We ran r²SCAN ΔSCF on r²SCAN+rVV10 geometries on a surface Mo atom (bonded to 10 Mo, and to C of the adsorbate; 0.2 Å above the adsorbate-free surface's top heavy atom) beside reacted thiophene (rearranged) on Mo(110) (clean surface) (coverage = 0.89/nm2) (remark: its lab check passed, but had no case like this; other products may be lower) and found that its Mo 3d5/2 BE (vs. EF, one-point calibration to experiment) is 227.87 eV, its Mo 3d5/2 core-level shift with respect to the substrate line is -0.02 eV, its Mo 3d5/2 BE shift from the substrate line (initial-state part only) is 0.12 eV and its final-state relaxation term in BE(Mo 3d5/2) − BE(substrate Mo 3d5/2) is -0.14 eV.